Simulation summary

formula	space group	method	result
Co4MnAlGa2	P4/mmm	SevenNet-0 (machine-learned potential)	energy of mixing ΔE<sub>mix</sub> (reference states: Co<sub>2</sub>MnGa and Co<sub>2</sub>AlGa, both in space group Fm-3m) 24.50 meV atom⁻¹
Co<sub>8</sub>Mn<sub>3</sub>AlGa<sub>4</sub>	No. 221	GGA-PBEsol	energy of mixing ΔE<sub>mix</sub> (reference states: Co<sub>2</sub>MnGa and Co<sub>2</sub>AlGa, both in space group Fm-3m) 12.32 meV atom⁻¹; VRH Poisson's ratio 0.319; v<sub>L</sub> (polycrystal) 6.125 km/s; speed of sound (shear waves, polycrystal) 3.156 km/s; Debye temperature Θ<sub>D</sub> from the average sound velocity 469.9 K